Calculated properties

Sr2Pt5Zn5 (#47) by r2SCAN → intraband plasma frequency 4.46 eV, square root of the mean-square Fermi velocity 6.85 ×10⁵ m/s, ρλ 18.6 ×10⁻¹⁶ Ω m², plasma frequency along the direction where it is lowest 3.28 eV, ω_p,max 5.97 eV, resistivity scaling figure of merit ρλ for the best axis 11.5 ×10⁻¹⁶ Ω m²
Y2ScHfN4 (#10) by r2SCAN → intraband plasma frequency 5.06 eV, square root of the mean-square Fermi velocity 9.34 ×10⁵ m/s, ρλ 18.1 ×10⁻¹⁶ Ω m², plasma frequency along the direction where it is lowest 4.89 eV, ω_p,max 5.20 eV, resistivity scaling figure of merit ρλ for the best axis 17.4 ×10⁻¹⁶ Ω m²
YFe2Co2B (#35) by r2SCAN → intraband plasma frequency 1.64 eV, square root of the mean-square Fermi velocity 1.91 ×10⁵ m/s, ρλ 40.2 ×10⁻¹⁶ Ω m², plasma frequency along the direction where it is lowest 1.09 eV, ω_p,max 1.86 eV, resistivity scaling figure of merit ρλ for the best axis 29.0 ×10⁻¹⁶ Ω m²
Y4SbSe3 (#65) by r²SCAN+rVV10 → intraband plasma frequency 4.06 eV, square root of the mean-square Fermi velocity 6.14 ×10⁵ m/s, ρλ 19.5 ×10⁻¹⁶ Ω m², plasma frequency along the direction where it is lowest 3.88 eV, ω_p,max 4.22 eV, resistivity scaling figure of merit ρλ for the best axis 17.8 ×10⁻¹⁶ Ω m²
Zr2NbIn (P4/mmm) by r2SCAN → intraband plasma frequency 3.66 eV, square root of the mean-square Fermi velocity 3.86 ×10⁵ m/s, ρλ 15.0 ×10⁻¹⁶ Ω m², plasma frequency along the direction where it is lowest 3.39 eV, ω_p,max 4.15 eV, resistivity scaling figure of merit ρλ for the best axis 11.8 ×10⁻¹⁶ Ω m²
NbPdS2 (#194) by r2SCAN → intraband plasma frequency 2.98 eV, square root of the mean-square Fermi velocity 3.62 ×10⁵ m/s, ρλ 21.0 ×10⁻¹⁶ Ω m², plasma frequency along the direction where it is lowest 2.22 eV, ω_p,max 3.30 eV, resistivity scaling figure of merit ρλ for the best axis 17.1 ×10⁻¹⁶ Ω m²
Ti2IrPdCu2In2 (#115) by r2SCAN → intraband plasma frequency 3.01 eV, square root of the mean-square Fermi velocity 3.10 ×10⁵ m/s, ρλ 17.4 ×10⁻¹⁶ Ω m², plasma frequency along the direction where it is lowest 2.97 eV, ω_p,max 3.03 eV, resistivity scaling figure of merit ρλ for the best axis 17.2 ×10⁻¹⁶ Ω m²
Ca2Rh2Sn3 (#12) by r2SCAN → intraband plasma frequency 3.82 eV, square root of the mean-square Fermi velocity 5.35 ×10⁵ m/s, ρλ 20.0 ×10⁻¹⁶ Ω m², plasma frequency along the direction where it is lowest 3.36 eV, ω_p,max 4.28 eV, resistivity scaling figure of merit ρλ for the best axis 16.6 ×10⁻¹⁶ Ω m²
Ta6CrMn5 (#65) by r2SCAN → intraband plasma frequency 4.23 eV, square root of the mean-square Fermi velocity 4.43 ×10⁵ m/s, ρλ 14.8 ×10⁻¹⁶ Ω m², plasma frequency along the direction where it is lowest 4.12 eV, ω_p,max 4.34 eV, resistivity scaling figure of merit ρλ for the best axis 14.3 ×10⁻¹⁶ Ω m²
Ti6AuAs2 (#189) by r2SCAN → intraband plasma frequency 2.89 eV, square root of the mean-square Fermi velocity 2.88 ×10⁵ m/s, ρλ 17.4 ×10⁻¹⁶ Ω m², plasma frequency along the direction where it is lowest 1.82 eV, ω_p,max 4.29 eV, resistivity scaling figure of merit ρλ for the best axis 7.65 ×10⁻¹⁶ Ω m²
VPd6Ag (#123) by r2SCAN → intraband plasma frequency 3.69 eV, square root of the mean-square Fermi velocity 2.87 ×10⁵ m/s, ρλ 12.0 ×10⁻¹⁶ Ω m², plasma frequency along the direction where it is lowest 2.52 eV, ω_p,max 4.15 eV, resistivity scaling figure of merit ρλ for the best axis 9.92 ×10⁻¹⁶ Ω m²
TbPd2Si2 (#139) by r2SCAN → intraband plasma frequency 5.63 eV, square root of the mean-square Fermi velocity 7.09 ×10⁵ m/s, ρλ 11.2 ×10⁻¹⁶ Ω m², plasma frequency along the direction where it is lowest 4.80 eV, ω_p,max 7.00 eV, resistivity scaling figure of merit ρλ for the best axis 7.66 ×10⁻¹⁶ Ω m²
Sc2GeS (#166) by r2SCAN → intraband plasma frequency 2.92 eV, square root of the mean-square Fermi velocity 5.69 ×10⁵ m/s, ρλ 33.9 ×10⁻¹⁶ Ω m², plasma frequency along the direction where it is lowest 2.55 eV, ω_p,max 3.09 eV, resistivity scaling figure of merit ρλ for the best axis 30.5 ×10⁻¹⁶ Ω m²
Cr2AlSi3 (P4mm) by r2SCAN → intraband plasma frequency 2.71 eV, square root of the mean-square Fermi velocity 3.50 ×10⁵ m/s, ρλ 24.4 ×10⁻¹⁶ Ω m², plasma frequency along the direction where it is lowest 2.11 eV, ω_p,max 2.97 eV, resistivity scaling figure of merit ρλ for the best axis 20.2 ×10⁻¹⁶ Ω m²
Fe3Sb(PO4)6 (#146) by r²SCAN+U → intraband plasma frequency 0.51 eV, square root of the mean-square Fermi velocity 0.81 ×10⁵ m/s, ρλ 169 ×10⁻¹⁶ Ω m², plasma frequency along the direction where it is lowest 0.33 eV, ω_p,max 0.75 eV, resistivity scaling figure of merit ρλ for the best axis 84.6 ×10⁻¹⁶ Ω m²
Sn4BiSb (Pmmm) by r²SCAN+rVV10 → intraband plasma frequency 8.99 eV, square root of the mean-square Fermi velocity 13.3 ×10⁵ m/s, ρλ 8.45 ×10⁻¹⁶ Ω m², plasma frequency along the direction where it is lowest 8.75 eV, ω_p,max 9.14 eV, resistivity scaling figure of merit ρλ for the best axis 8.18 ×10⁻¹⁶ Ω m²
Ca3Pd8In (#160) by r2SCAN → intraband plasma frequency 3.15 eV, square root of the mean-square Fermi velocity 4.08 ×10⁵ m/s, ρλ 21.1 ×10⁻¹⁶ Ω m², plasma frequency along the direction where it is lowest 2.82 eV, ω_p,max 3.31 eV, resistivity scaling figure of merit ρλ for the best axis 19.2 ×10⁻¹⁶ Ω m²
SrCu2GaAl2 (#63) by r2SCAN → intraband plasma frequency 3.12 eV, square root of the mean-square Fermi velocity 6.11 ×10⁵ m/s, ρλ 33.8 ×10⁻¹⁶ Ω m², plasma frequency along the direction where it is lowest 1.71 eV, ω_p,max 3.82 eV, resistivity scaling figure of merit ρλ for the best axis 23.3 ×10⁻¹⁶ Ω m²
Sr5Pt2Ag (I4/mcm) by r2SCAN → intraband plasma frequency 2.40 eV, square root of the mean-square Fermi velocity 3.31 ×10⁵ m/s, ρλ 30.5 ×10⁻¹⁶ Ω m², plasma frequency along the direction where it is lowest 2.19 eV, ω_p,max 2.78 eV, resistivity scaling figure of merit ρλ for the best axis 22.9 ×10⁻¹⁶ Ω m²
La4YGa5 (P4/mmm) by r2SCAN → intraband plasma frequency 3.40 eV, square root of the mean-square Fermi velocity 5.07 ×10⁵ m/s, ρλ 26.1 ×10⁻¹⁶ Ω m², plasma frequency along the direction where it is lowest 2.74 eV, ω_p,max 3.69 eV, resistivity scaling figure of merit ρλ for the best axis 21.7 ×10⁻¹⁶ Ω m²
Mn3FeSi4 (R3) by r2SCAN → intraband plasma frequency 1.89 eV, square root of the mean-square Fermi velocity 2.39 ×10⁵ m/s, ρλ 35.3 ×10⁻¹⁶ Ω m², plasma frequency along the direction where it is lowest 1.88 eV, ω_p,max 1.91 eV, resistivity scaling figure of merit ρλ for the best axis 32.9 ×10⁻¹⁶ Ω m²
Ba2Mg4AuGe3 (#115) by r2SCAN → intraband plasma frequency 3.44 eV, square root of the mean-square Fermi velocity 6.91 ×10⁵ m/s, ρλ 34.0 ×10⁻¹⁶ Ω m², plasma frequency along the direction where it is lowest 1.17 eV, ω_p,max 4.13 eV, resistivity scaling figure of merit ρλ for the best axis 24.0 ×10⁻¹⁶ Ω m²
Y8Rh5C12 (#12) by r2SCAN → intraband plasma frequency 2.27 eV, square root of the mean-square Fermi velocity 3.92 ×10⁵ m/s, ρλ 39.9 ×10⁻¹⁶ Ω m², plasma frequency along the direction where it is lowest 1.50 eV, ω_p,max 2.82 eV, resistivity scaling figure of merit ρλ for the best axis 27.2 ×10⁻¹⁶ Ω m²
Sr2Mg2Au (#15) by r2SCAN → intraband plasma frequency 3.17 eV, square root of the mean-square Fermi velocity 4.22 ×10⁵ m/s, ρλ 22.0 ×10⁻¹⁶ Ω m², plasma frequency along the direction where it is lowest 2.66 eV, ω_p,max 3.76 eV, resistivity scaling figure of merit ρλ for the best axis 17.0 ×10⁻¹⁶ Ω m²
Ag4MgPd3O8 (C2/m) by r2SCAN → intraband plasma frequency 1.97 eV, square root of the mean-square Fermi velocity 2.67 ×10⁵ m/s, ρλ 35.8 ×10⁻¹⁶ Ω m², plasma frequency along the direction where it is lowest 1.61 eV, ω_p,max 2.25 eV, resistivity scaling figure of merit ρλ for the best axis 28.3 ×10⁻¹⁶ Ω m²
Ag3AmSe3 (#148) by r2SCAN → intraband plasma frequency 1.15 eV, square root of the mean-square Fermi velocity 1.67 ×10⁵ m/s, ρλ 67.0 ×10⁻¹⁶ Ω m², plasma frequency along the direction where it is lowest 1.03 eV, ω_p,max 1.36 eV, resistivity scaling figure of merit ρλ for the best axis 49.3 ×10⁻¹⁶ Ω m²
Mg4Pd5Sn6 (#160) by r2SCAN → intraband plasma frequency 6.06 eV, square root of the mean-square Fermi velocity 8.75 ×10⁵ m/s, ρλ 12.0 ×10⁻¹⁶ Ω m², plasma frequency along the direction where it is lowest 5.33 eV, ω_p,max 6.39 eV, resistivity scaling figure of merit ρλ for the best axis 10.8 ×10⁻¹⁶ Ω m²
La4In3Ge (Pmm2) by r2SCAN → intraband plasma frequency 1.90 eV, square root of the mean-square Fermi velocity 3.01 ×10⁵ m/s, ρλ 44.5 ×10⁻¹⁶ Ω m², plasma frequency along the direction where it is lowest 0.49 eV, ω_p,max 2.89 eV, resistivity scaling figure of merit ρλ for the best axis 19.4 ×10⁻¹⁶ Ω m²
LaCu2SnN (#63) by r2SCAN → intraband plasma frequency 4.21 eV, square root of the mean-square Fermi velocity 6.81 ×10⁵ m/s, ρλ 20.4 ×10⁻¹⁶ Ω m², plasma frequency along the direction where it is lowest 2.39 eV, ω_p,max 5.06 eV, resistivity scaling figure of merit ρλ for the best axis 14.9 ×10⁻¹⁶ Ω m²
ZrSn3 (#63) by r2SCAN → intraband plasma frequency 3.51 eV, square root of the mean-square Fermi velocity 5.74 ×10⁵ m/s, ρλ 24.8 ×10⁻¹⁶ Ω m², plasma frequency along the direction where it is lowest 2.31 eV, ω_p,max 4.12 eV, resistivity scaling figure of merit ρλ for the best axis 18.9 ×10⁻¹⁶ Ω m²
Ba5CmO6 (C2/m) by r2SCAN → intraband plasma frequency 2.46 eV, square root of the mean-square Fermi velocity 5.05 ×10⁵ m/s, ρλ 42.8 ×10⁻¹⁶ Ω m², plasma frequency along the direction where it is lowest 2.12 eV, ω_p,max 2.89 eV, resistivity scaling figure of merit ρλ for the best axis 32.3 ×10⁻¹⁶ Ω m²
Hf3As (#15) by r2SCAN → intraband plasma frequency 1.69 eV, square root of the mean-square Fermi velocity 2.10 ×10⁵ m/s, ρλ 39.4 ×10⁻¹⁶ Ω m², plasma frequency along the direction where it is lowest 1.16 eV, ω_p,max 2.15 eV, resistivity scaling figure of merit ρλ for the best axis 25.7 ×10⁻¹⁶ Ω m²